Simulation summary

Crystal  Space group  Case  Theory  Result
rhombohedral MgTi$_{2}$C  R$\bar{3}$m  (11$\bar{2}$0) slab, slab thickness = 4.6 Å  PBEsol+DMFT  calculated band gap 0.00 eV
monoclinic V$_{8}$Mo$_{4}$Cr  C2/m  (100) slab, slab thickness = 8.5 Å  WC  density of states within about 0.2 eV of the Fermi level 1.061 states/eV per atom